- a free-standing (110) film of 4 cation layers cut from rutile (P42/mnm) TiO2, 2×1 cell, with 1 × (O replaced by 2 F) on each face per 38 Å² cell: LDA on r2SCAN+rVV10 geometries (remark: not checked against measurements; these methods wrongly put other TiO2 phases below rutile) energy relative to the bulk rutile (P42/mnm) phase and free HF and H2O at 0 K 30.8 meV per cation